crystal & system & method & remark & Zr 3d core-level shift relative to the same atom in the defect-free structure [eV] \\
\hline
Hf$_{0.5}$Zr$_{0.5}$O$_2$ on SiO$_2$/Si(001) & Zr atom (bonded to 6 O at 1.94 to 2.64 Å; 4.2 Å from the defect's centre; 4.7 Å into the amorphous Hf0.5Zr0.5O2 from the SiO2/Hf0.5Zr0.5O2 interface nearest the channel's upper face) at interstitial H (charge +1; 1.4 Å into the amorphous Hf0.5Zr0.5O2 from the SiO2/Hf0.5Zr0.5O2 interface nearest the channel's lower face) in a stack & HSE06 ΔSCF & atoms' shifts narrowly missed their lab check; one small model of the interface; without the defect, a final state kept from drawing electrons into an empty level; a final state kept from drawing electrons into an empty level & -0.22 \\